Calculated properties

The (100) surface plane of Co₃Cu in I4/mmm (5.2-Å-thick slab) was studied in revPBE, where its workfunction equals 3.78 eV. Within HSE06, CuAu-ordered In₀.₅Ga₀.₅P is found to have a theoretical band-gap energy of 1.65 eV. As measured, In0.5Ga0.5P (phase not stated) has a band gap of 1.86 eV (lattice-matched to GaAs; varies with ordering). The (10-10) surface of VMoC2 in R-3m (4.3 Å film) was studied in vdW-DF-cx, where its workfunction equals 4.35 eV. Within rev-vdW-DF2, FeBiSbTe4 in R3m is found to have a N(E) within ~0.2 eV of E_F of 0.769 states/eV per atom, a spin polarization P close to the Fermi level of -54.38 % and a maximum spin magnetic moment on a single atom of 3.041 μB.